We ran r2SCAN+SOC on a Si-on-Ti substitution (SiTi) in tetragonal Ti2Rh [I4/mmm, no. 139] (1 in 18) and found that its density of electronic states g(E) within roughly 0.4 eV on either side of the Fermi level is 0.586 states/eV per atom.
We ran rVV10 on an Al-on-Si substitution (AlSi) (site 1 of 2) in tetragonal Ca3Ni4Si4N3 [I4/mmm, no. 139] (25% Al) and found that its density of electronic states g(E) within roughly 0.4 eV on either side of the Fermi level is 0.282 states/eV per atom.
When an Al-on-Sn substitution (AlSn) (site 2 of 2) in tetragonal ScRu4Sn3 [I4/mmm, no. 139] (1 in 12) is calculated with MVS, the density of electronic states g(E) within roughly 0.4 eV on either side of the Fermi level is 0.360 states/eV per atom.
When a Pt-on-Ag substitution (PtAg) in tetragonal Ba5Ag [P4/mmm, no. 123] (1 in 4) is calculated with HSE06, the density of electronic states g(E) within roughly 0.4 eV on either side of the Fermi level is 1.151 states/eV per atom.
We ran PBEsol+SOC on orthorhombic URuB4 [Cmmm, no. 65] and found that its density of electronic states g(E) within roughly 0.4 eV on either side of the Fermi level is 0.868 states/eV per atom.
We ran r2SCAN+D3(BJ)-ATM on tetragonal La2Nb2O5S2 [I4/mmm, no. 139] and found that its density of electronic states g(E) within roughly 0.4 eV on either side of the Fermi level is 0.358 states/eV per atom.
When a Pd-on-Mn substitution (PdMn) (next to 6 Al and 6 Mn) in γ2-Mn5Al8 (1 in 10) is calculated with GGA-PBEsol (remark: doubtful), the density of electronic states g(E) within roughly 0.4 eV on either side of the Fermi level is 0.614 states/eV per atom, the spin polarization P close to the Fermi level is -10.69 %, the total magnetization of the cell is 5.731 Bohr magnetons and the maximum local spin moment is 1.521 Bohr magnetons.
We ran optB88-vdW on Ta substituting for Zr in C15 ZrCo2 [Fd-3m] (1 in 8) and found that its density of electronic states g(E) within roughly 0.4 eV on either side of the Fermi level is 1.270 states/eV per atom.
When Pd2Sn [Pnma] is calculated with WC, the density of electronic states g(E) within roughly 0.4 eV on either side of the Fermi level is 0.347 states/eV per atom.
When Cu substituting for Fe in B2 CoFe [Pm-3m] (1 in 16) is calculated with GGA-PBEsol, the density of electronic states g(E) within roughly 0.4 eV on either side of the Fermi level is 0.755 states/eV per atom, the spin polarization P close to the Fermi level is -57.60 %, the total magnetization of the cell is 68.25 Bohr magnetons and the maximum local spin moment is 2.781 Bohr magnetons.
When hexagonal pentaniobium trisilicide (Nb5Si3) [P63/mcm, no. 193] is calculated with SG4, the density of electronic states g(E) within roughly 0.4 eV on either side of the Fermi level is 0.714 states/eV per atom.
We ran r²SCAN on monoclinic Fe2SN3 [Pm, no. 6] (remark: doubtful: the cell isn't fully relaxed) and found that its density of electronic states g(E) within roughly 0.4 eV on either side of the Fermi level is 0.574 states/eV per atom, its spin polarization P close to the Fermi level is -51.72 %, its shear modulus (VRH average) is 127.6 GPa, its VRH-averaged elastic modulus E is 310.9 GPa, its maximum zone-centre vibrational frequency of the computational cell is 911.6 cm⁻¹ and its maximum local spin moment is 1.145 Bohr magnetons.
When a N-on-O substitution (NO) in rhombohedral HfZr3O [R-3m, no. 166] (1 in 7) is calculated with HSE06, the density of electronic states g(E) within roughly 0.4 eV on either side of the Fermi level is 0.595 states/eV per atom.
When the neutral Zr vacancy (VZr) (next to 6 Bi, 1 Hf and 3 Zr) in orthorhombic ordered Hf0.25Zr0.75Bi [Pmmn, no. 59] (32-atom cell) is calculated with r²SCAN, the density of electronic states g(E) within roughly 0.4 eV on either side of the Fermi level is 0.574 states/eV per atom.
We ran r2SCAN+rVV10 on orthorhombic NbNiB2 [Pnma, no. 62] and found that its density of electronic states g(E) within roughly 0.4 eV on either side of the Fermi level is 0.360 states/eV per atom.
When the neutral Fe vacancy (VFe) (site 2 of 4) in rhombohedral Fe7Ni [R-3m, no. 166] (32-atom cell) is calculated with r2SCAN+rVV10, the density of electronic states g(E) within roughly 0.4 eV on either side of the Fermi level is 0.566 states/eV per atom, the spin polarization P close to the Fermi level is -53.28 %, the total magnetization of the cell is 77.25 Bohr magnetons and the maximum local spin moment is 3.073 Bohr magnetons.
We ran GGA-PBEsol on a neutral Pd-on-Ga antisite defect (PdGa) in rhombohedral ordered PdGa0.25Al0.75 [R3, no. 146] (32-atom cell) and found that its density of electronic states g(E) within roughly 0.4 eV on either side of the Fermi level is 0.359 states/eV per atom.
We ran BEEF-vdW on tetragonal NiPtCu6 [P4/mmm, no. 123] and found that its density of electronic states g(E) within roughly 0.4 eV on either side of the Fermi level is 0.586 states/eV per atom.
We ran HSE06 on cubic CmCd3O4 [Pm-3m, no. 221] (remark: doubtful) and found that its density of electronic states g(E) within roughly 0.4 eV on either side of the Fermi level is 0.089 states/eV per atom and its spin polarization P close to the Fermi level is -0.71 %.
When trigonal HfTa3C2 [P-3m1, no. 164] is calculated with rMS-RPBEl, the density of electronic states g(E) within roughly 0.4 eV on either side of the Fermi level is 0.506 states/eV per atom.
When a neutral Sc-on-Zn antisite defect (ScZn) in tetragonal ScZn2Ga [P4/mmm, no. 123] (32-atom cell) is calculated with r²SCAN, the density of electronic states g(E) within roughly 0.4 eV on either side of the Fermi level is 0.516 states/eV per atom.
When tetragonal Mo2CoNi [P4/mmm, no. 123] is calculated with GGA-PBEsol, the density of electronic states g(E) within roughly 0.4 eV on either side of the Fermi level is 0.935 states/eV per atom and the maximum local spin moment is 0.000 Bohr magnetons.
We ran GGA-PBEsol on a Li-on-Au substitution (LiAu) (next to 2 Ni and 6 Sn) in trigonal Ni2Au3CuSn6 [P-31m, no. 162] (1 in 9) and found that its density of electronic states g(E) within roughly 0.4 eV on either side of the Fermi level is 0.396 states/eV per atom.
When tetragonal BaCaCuBiO5 [P4mm, no. 99] is calculated with r2SCAN+rVV10 (remark: doubtful), the density of electronic states g(E) within roughly 0.4 eV on either side of the Fermi level is 0.197 states/eV per atom.
When tetragonal CaAuF4 [I4/mcm, no. 140] is calculated with GGA-PBEsol (remark: doubtful: the average over energy may be far from the value at the Fermi level itself, and can even change the other way), the density of electronic states g(E) within roughly 0.4 eV on either side of the Fermi level is 0.425 states/eV per atom.
When a neutral O interstitial in Zr5N2 [P-1] (28-atom cell) is calculated with r2SCAN-L, the density of electronic states g(E) within roughly 0.4 eV on either side of the Fermi level is 0.647 states/eV per atom.
When an Au-on-Pd substitution (AuPd) (next to 4 La and 8 Pd) in tetragonal LaPd6Bi [P4/mmm, no. 123] (1 in 24) is calculated with HSE06, the density of electronic states g(E) within roughly 0.4 eV on either side of the Fermi level is 0.289 states/eV per atom.
We ran GGA-PBEsol on an In-on-Zn substitution (InZn) (4-fold site) in tetragonal Y2AgZn3Ga4 [P-4m2, no. 115] (1 in 12) and found that its density of electronic states g(E) within roughly 0.4 eV on either side of the Fermi level is 0.329 states/eV per atom.
When a Zn-on-In substitution (ZnIn) in rhombohedral Ag5In [R3m, no. 160] (1 in 4) is calculated with r²SCAN (remark: doubtful), the density of electronic states g(E) within roughly 0.4 eV on either side of the Fermi level is 0.264 states/eV per atom.
We ran HSE06 on a neutral O interstitial in CoPdSb2 [P-3m1] (36-atom cell) and found that its density of electronic states g(E) within roughly 0.4 eV on either side of the Fermi level is 0.395 states/eV per atom.
We ran r²SCAN on a Ga-on-In substitution (GaIn) (10-fold site) in hexagonal Ba4SrIn6 [P-6m2, no. 187] (1 in 18) and found that its density of electronic states g(E) within roughly 0.4 eV on either side of the Fermi level is 0.645 states/eV per atom.
When the neutral As vacancy (VAs) in tetragonal Pt5TlAs [P4/mmm, no. 123] (28-atom cell) is calculated with LAK, the density of electronic states g(E) within roughly 0.4 eV on either side of the Fermi level is 0.550 states/eV per atom.